Simulation summary

NaHf2S4 in P2/m was studied in r²SCAN+rVV10, where its transport spin polarization (negative if minority spins dominate) equals 0.0 %, its √⟨v_F²⟩ equals 5.36 10⁵ m/s, its minimum plasma frequency over all directions equals 1.03 eV, its resistivity × mean free path (ρλ) equals 25.3 10⁻¹⁶ Ω m², its ρλ along the best axis equals 16.5 10⁻¹⁶ Ω m² and its resistivity–mean free path product along the least favorable axis equals 227.2 10⁻¹⁶ Ω m².
Within r²SCAN+rVV10, LiYAg2P2 in P-3m1, #164 is found to have a net magnetic moment μ of 0.00 Bohr magnetons per atom.